Simulation summary

- NbP (I41md), free-standing 1.75 nm thick (112) film, 16 atomic layers, unlike faces with the top one Nb-terminated, 300 K, current along [1-10]: RPBE on rescaled r²SCAN geometries (remark: not checked against measurements; functionals differ widely on its moments) width-normalized ballistic conductance 3.42 G₀/nm, ballistic conductance normalised to cross-sectional area 0.151 ×10¹⁵ S/m², ballistic conductance per unit area normalised by its bulk value 2.20, σ/σ$_{bulk}$ in the constant relaxation time approximation with τ = τ$_{bulk}$ 1.05
- dissociation of adsorbed CH$_{3}$OH into adsorbed CH$_{3}$ and OH on Si/Ti-terminated C54-TiSi$_{2}$(131) (axis setting a < b < c): harmonic transition-state theory on optB88-vdW//rev-vdW-DF2 (remark: the same calculation in rev-vdW-DF2 missed its lab check on barriers) log10 of the forward rate coefficient in s⁻¹ at 200 °C 2.7, log10 of the forward rate coefficient in s⁻¹ at 300 °C 4.8, log10 of the forward rate coefficient in s⁻¹ at 400 °C 6.2, log10(k$_{rev}$/s⁻¹) at 300 °C, per site at unit coverages -7.7, log10 of the reaction probability per incident gas molecule at 300 °C -0.2
- corundum (aluminum(III) oxide), Ge–Mg complex (GeAl–MgAl), ground-state structure at each charge state q: DD-r²SCAN (remark: the supercell may bias an open shell's anisotropy; not checked against measurements) min eig(P$_{ij}$), elastic dipole tensor, q = +1, E$_{F}$ − E$_{VBM}$ = 0 (positive for expansion) 5.6 eV, median eigenvalue of P$_{ij}$ for q = +1 and E$_{F}$ = E$_{v}$ (positive = lattice expansion) 10.2 eV, elastic dipole tensor, max. principal value (q = +1, E$_{F}$ at VBM, > 0 for expansion) 17.2 eV
- unfunctionalized TiN(100), ordered monolayer of the phosphonic acid C6H6F9O3P (R-PO(OH)2 → RPO3H* + ½ H2, R = 1H,1H,2H,2H-perfluorohexyl), 2.8 × 10¹⁴ molecules/cm², 1 per cell: optB88-vdW on rev-vdW-DF2 geometries (remark: not checked against measurements) energy of reaction per attached molecule starting from the unfunctionalised substrate and the gas (negative if downhill) -3.59 eV
- reaction MeCpH* → (MeCp)* + H* on Si-terminated ZrSi2(021) (axes c < a < b), MeCpH: 1-methylcyclopentadiene: rev-vdW-DF2 (remark: not checked against measurements) reaction energy at infinite separation of the adsorbed species -0.14 eV
- interstitial O defect in the near-interface region of a SiO$_{2}$/4H-SiC(11$\bar{2}$0) stack, 1.7 Å inward from interface 1 in amorphous SiO$_{2}$, bonded to 1 O + 1 Si at q = 0 and to 2 Si at q = -2: r2SCAN (remark: one site in one model; shallow levels aren't counted; its rebonding leaves an atom further out short of a bond; its depth differs with its charge) lowest-formation-energy charge state with the Fermi level at the valence band edge of 4H-SiC -1 e, equilibrium charge state at E$_{F}$ = E$_{C}$ in 4H-SiC -2 e
- SiMe3(NMe2) adsorbed on GaAs(110), with one OH on each top Ga and one H on each top As, coverage 0.74 per nm², intact: rev-vdW-DF2//r²SCAN+rVV10 (remark: not checked against measurements; the surface is metastable, as it has a lower form; at best metastable, as a reacted form is lower in r2SCAN+rVV10) adsorption energy, negative when adsorption is favourable -0.69 eV
- Si(110), with one F on each top Si atom, etch step (*Si)(*SiF)2SiF + F2(g) → (*Si)(*SiF)SiF2 + *SiF2 (F2 breaking the Si-Si chain bond), 1.25 nm² cell: r²SCAN+rVV10 (remark: the molecule's second half may instead land elsewhere or escape) change Δp in the outward component of the cell's electric dipole moment from the starting surface to the final state with products adsorbed -0.03 e Å
- the reaction Ir(C2H4)2Cp(g) + 5/2 CH3OH(g) → Ir(s) + 9/2 C2H4(g) + 5/2 HCHO(g): rev-vdW-DF2 (remark: this method missed its lab check, putting depositions too far uphill) ZPE-uncorrected reaction energy (electronic energies only) 2.71 eV, reaction free energy at 200 °C with each gas at 1 bar -0.39 eV, reaction free energy at 300 °C with each gas at 1 bar -0.95 eV, reaction free energy at 400 °C with each gas at 1 bar -1.50 eV
- sandwich of non-crystalline Al$_{2}$O$_{3}$ between TaN(001) slabs (oxygen content raised by 4.8 atoms per nm²), O atom (bonded to 1 Si at 1.72 Å and 2 Al at 1.84 Å; bonded to the added Si; 3.9 Å into the amorphous Al2O3 from the electrode's outer plane) at Si on Al's site (2.9 Å into the amorphous Al2O3 from the electrode's outer plane) in a stack: LAK ΔSCF on r²SCAN geometries (remark: atoms' shifts narrowly missed their lab check; one small model of the interface; the stack has a lower, rebuilt form; the shift's zero is unsure by a few tenths of an eV) ΔE$_{B}$(O 1s) relative to the mean E$_{B}$ 3 to 5.5 Å from the metal in amorphous Al$_{2}$O$_{3}$ without the defect 1.40 eV
- amorphous In$_{2}$O$_{3}$ (a-In$_{2}$O$_{3}$), In atom (bonded to 5 O at 2.08 to 2.23 Å), melt-quench model no. 7, without defects: HSE06 on r²SCAN geometries (remark: such values missed their lab check, which had only other elements; a learned potential made the glass) C_Q(¹¹⁵In) 293 MHz
- a-InGaZnO (In:Ga:Zn = 2:1:2), O atom (neighbours Ga at 1.89 Å (which has 5 O), Zn at 1.90 Å (4 O), Zn at 1.91 Å (5 O); 3.95 Å from the defect) at an O vacancy (charge 0; the missing O was bonded to 1 In and 3 Zn; nearest metals Zn at 1.5 Å, In at 1.9 Å, Zn at 2.3 Å, Zn at 2.5 Å and Zn at 3.7 Å): LAK on r²SCAN geometries (remark: such values missed their lab check; a learned potential made the glass) electric quadrupole coupling constant C_Q of the O-17 nucleus 3.69 MHz, EFG asymmetry parameter η 0.40
- freestanding (001)-oriented tetragonal Hf$_{0.5}$Zr$_{0.5}$O$_{2}$ (P42/nmc) thin film with a thickness of 6 cation layers, indexing cell: 3.6 × 3.6 × 5.2 Å, cation order: alternating Hf/Zr planes, H$_{2}$O coverage: 4 per 26 Å² cell on each face: PBEsol on r²SCAN+rVV10 geometries (remark: the same calculation in r2SCAN+rVV10 missed its lab check; the bare film is only metastable; it may have no barrier to the lower form; only metastable) binding energy per adsorbed H$_{2}$O relative to the pristine film (negative for favorable binding) -0.954 eV
- rhodium monosilicide (RhSi) (Pnma, No. 62), Ge diffusing by the vacancy mechanism, substitutional on the Si site, paired with a Si vacancy, b < a < c setting: optB86b-vdW on r²SCAN geometries (remark: not checked against measurements) binding energy of the solute–vacancy pair (positive values mean binding) 0.09 eV
- vanadium disilicide (VSi$_{2}$) (P6$_{2}$22, No. 180), $\mathrm{O_{i}}$ migration: RPBE on rescaled r²SCAN geometries (remark: not checked against measurements; a lower path may have been missed; by separate channels that join only at a higher energy) classical (001) in-plane migration barrier (no ZPE) 0.29 eV, ZPE-corrected (001) in-plane migration barrier (ZPE from r2SCAN) 0.26 eV
- bulk GaF3 (R-3c), etch reaction GaF3(s) + 3 H2O(g) → Ga(OH)3(g) + 3 HF(g): r²SCAN+rVV10 total reaction energy per atom removed 3.61 eV
- amorphous In-Zn mixed oxide with a molar In-to-Zn ratio of 1:2, Zn atom (bonded to 4 O; 3.30 Å from the defect) at interstitial H (charge +1; as a hydroxyl; nearest metals Zn at 2.4 Å, Zn at 2.5 Å, Zn at 2.6 Å, In at 2.7 Å and Zn at 3.0 Å): LAK on r²SCAN geometries (remark: such values missed their lab check; a learned potential made the glass; the sign means little, as η is near 1) ⁶⁷Zn C_Q -17.4 MHz
- monoclinic ZrO2 (P21/c), Nb on Zr's site next to a vacancy of O, charge -1, spin 1, on the O site with 4 Zr at a mean 2.21 Å, about C1 symmetry, nucleus: O with 3 Zr at 2.17 to 2.19 Å and 1 Nb at 2.24 Å, 2.24 Å from the atom with the most spin: PBEsol on HSE06 geometries a$_{iso}$(¹⁷O) 1.50 MHz, anisotropic part b of the ¹⁷O hyperfine interaction (A∥ = a$_{iso}$ + 2b) 1.91 MHz, electric quadrupole interaction constant eQV_zz/h of O-17 0.71 MHz, spin density integrated over the atom's Voronoi cell 0.069 electrons
- Mo(110)-(2×1)-O with O in threefold hollows at half-monolayer coverage, band of the umbrella of CH3 bonded to Si (3 modes per cell) at the reacting site after the step SiMe3(NMe2) → SiMe3* + NMe2*, in-plane cell area of 1.1 nm²: r²SCAN+rVV10 (remark: such values missed their lab check in r2SCAN+rVV10; the product may have lower forms) harmonic freq. (intensity-weighted avg.) 1269 cm⁻¹, harmonic band position after H → D exchange 1000 cm⁻¹
- h-boron nitride, Mg-on-B substitution (MgB), N↑ − N↓ equivalent to 1 μB at q = 0 and 0 μB at q = -1: HISS (remark: it has rearranged away from the named sites; such values missed their lab check) reorganisation energy λ for q = 0, starting at the q = -1 equilibrium geometry 0.75 eV, Huang–Rhys factor for lattice relaxation after the charge-state change -1 → 0, evaluated in charge state 0 13, ħω_eff, charge state q = 0, along the 0/-1 configuration coordinate 52 meV, reorganisation energy λ for q = -1, starting at the q = 0 equilibrium geometry 0.82 eV, Huang–Rhys factor for lattice relaxation after the charge-state change 0 → -1, evaluated in charge state -1 13, ħω_eff, charge state q = -1, along the 0/-1 configuration coordinate 56 meV
- isolated Ge adatom on siloxane-terminated α-quartz SiO$_{2}$(0001): transition-state theory on rev-vdW-DF2 with r²SCAN+rVV10's prefactor (remark: the same calculation in r2SCAN+rVV10 missed its lab check on barriers) rate constant k$_{hop}$(25 °C) per path, easiest direction 7e+09 s⁻¹, rate constant k$_{hop}$(100 °C) per path, easiest direction 2.3e+10 s⁻¹, rate constant k$_{hop}$(250 °C) per path, easiest direction 9e+10 s⁻¹
- amorphous In-Ga mixed oxide with a molar In-to-Ga ratio of 1:2, O atom (bonded to 1 In and 2 Ga; 2.61 Å from the defect) at an O vacancy holding one H (charge +1; as H on metal; the missing O was bonded to 1 In and 3 Ga; nearest metals Ga at 1.9 Å, Ga at 1.9 Å, Ga at 2.4 Å, In at 2.7 Å and Ga at 3.2 Å): r2SCAN (remark: such values missed their lab check; a learned potential made the glass) electric quadrupole coupling constant C_Q of the O-17 nucleus 5.55 MHz, EFG asymmetry parameter η 0.47
- reaction Al(hfac)I2* → Al(hfac)I* + I* on Al/Cu-terminated θ-CuAl2(101), hfac: hexafluoroacetylacetonate: harmonic transition-state theory on RPBE//rev-vdW-DF2 (remark: the reactant is unbound in this method, so this means little) log10 of the forward rate coefficient in s⁻¹ at 200 °C 11.7, log10 of the forward rate coefficient in s⁻¹ at 300 °C 11.8, log10 of the forward rate coefficient in s⁻¹ at 400 °C 11.8
- hexagonal gallium mononitride, As–Fe complex (AsN–FeGa), charge -1, spin 2, about C1 symmetry, nucleus: Ga with 4 N at 1.91 to 1.96 Å, 3.15 Å from the atom with the most spin, mean of 2 alike: r²SCAN on HSE06 geometries ⁶⁹Ga quadrupole coupling constant -12.5 MHz, spin density integrated over the atom's Voronoi cell 0.009 electrons
- HfO2 on GaN(0001), Ga dangling bond (backed by three N) (charge +1; 1.2 Å into the GaN from the interface at the Ga face (0001) of GaN; nearest its centre are Ga at 0.0 Å, N at 1.9 Å and N at 1.9 Å) in a stack: PBEsol on HSE06 geometries (remark: atoms' shifts narrowly missed their lab check; one small model of the interface) change in initial-state Ga 2p binding energy caused by the defect at one atom 0.0 Å from its centre 1.44 eV, defect-induced initial-state N 1s binding-energy shift for one atom 1.9 Å from the defect center (lower-valued of 2 site types at that distance) 0.66 eV, mean initial-state N 1s core-electron binding energy shift (ΔCEBE) induced by the defect on 2 atoms lying 1.9 Å from its centre, the higher in value of 2 classes at that radius 0.74 eV, change in initial-state N 1s binding energy caused by the defect at one atom 2.8 Å from its centre 0.50 eV, defect-induced ΔE$_{B}$(Ga 2p) (initial state, averaged over 3 atoms 2.9 Å from the defect center) 0.47 eV, defect-induced ΔE$_{B}$(Ga 2p) (initial state, averaged over 4 atoms 3.2 Å from the defect center) 0.32 eV
- the reaction NH2* → NH* + H* on Ru(10-15) precovered with 8.9 NH per nm², 1.35 nm² cell: RPBE//rev-vdW-DF2 (remark: the layer rearranges into a higher form than its reference, and a lower one may exist) reverse E$_{a}$ relative to isolated adsorbed products 0.68 eV
- Sb interstitial in hydrogenated amorphous silicon (a-Si:H, 10 at.% H), electron chemical potential at midgap: DD-PBE0 on r²SCAN geometries (remark: not checked against measurements; a learned potential made the glass; no lower charge was tried; the cell was lower at charge 0, which isn't counted; an electronic state is unsure) most stable charge state -1 e
- hydroxylated wurtzite ZnO(0001), with 5.6 bridging OH per nm², surface Zn atom (bonded to 3 O, and to S of the adsorbate; 1.3 Å below the adsorbate-free surface's top heavy atom) beside intact adsorbed EtSH, coverage 0.92 per nm²: r²SCAN on r²SCAN+rVV10 geometries (remark: the slab has an unscreened polarization field; at best metastable, as a reacted form is lower; a bond of the surface opens) ground-state partial charge on Zn from Bader analysis 1.23 e, final-state Bader charge of Zn, including the core-hole charge 1.79 e
- wurtzite AlN with Zn on 8.33% of the cation sites and Ti on 8.33% of the cation sites, (0001) film at +2% biaxial strain, one quasi-random Al40Zn4Ti4N48 cell, lowest unconstrained path found for polarization reversal in 48 formula units: r²SCAN+rVV10 (remark: not checked against measurements) ferroelectric switching energy barrier 73.0 meV per formula unit
- amorphous In-Zn mixed oxide with a molar In-to-Zn ratio of 1:3, O atom (bonded to 1 In and 3 Zn; 3.60 Å from the defect) at an O vacancy holding one H (charge -1; as H on metal; the missing O was bonded to 1 In and 3 Zn; nearest metals In at 1.7 Å, Zn at 1.9 Å, Zn at 2.0 Å, Zn at 2.2 Å and Zn at 3.1 Å): HSE06 on r²SCAN geometries (remark: such values missed their lab check; a learned potential made the glass; it may ionize in a larger cell; metals trap two of the electrons, and in HSE06 such forms are almost never as stable as charge +1) electric quadrupole coupling constant C_Q of the O-17 nucleus 4.53 MHz
- amorphous In-Ga-Zn oxide (In:Ga:Zn = 1:4:1), O atom (neighbours Ga at 1.86 Å (which has 4 O), Ga at 1.90 Å (4 O), Ga at 2.03 Å (5 O); 2.52 Å from the defect) at an O vacancy (charge +2; the missing O was bonded to 1 In and 2 Ga; nearest metals Ga at 2.6 Å, In at 2.6 Å, Ga at 2.8 Å, Ga at 3.0 Å and Ga at 3.2 Å): r2SCAN (remark: not checked against measurements; a learned potential made the glass; without the cell's charged background, about 0.2 eV higher per unit of positive charge; with the core hole its sign may differ) initial-state O 1s binding energy relative to the average for oxygen in the defect-free film 0.47 eV, initial-state O 1s core-level shift (CLS) from the same atom's binding energy in the pristine structure 1.29 eV
- a-InGaZnO (In:Ga:Zn = 2:1:3), Zn atom (neighbours O at 1.98, 2.02, 2.05 and 2.36 Å; H at 1.72 Å; nearest metal Zn at 2.93 Å; 1.72 Å from the defect) at two interstitial H from a split H2 (charge 0; as one H on metal and a hydroxyl; the metals nearest to either H are Zn at 1.7 Å, Zn at 1.8 Å, Zn at 2.2 Å, In at 2.6 Å and In at 2.8 Å): LAK on r²SCAN geometries (remark: such values missed their lab check; a learned potential made the glass) ⁶⁷Zn C_Q -7.4 MHz, EFG asymmetry parameter η 0.45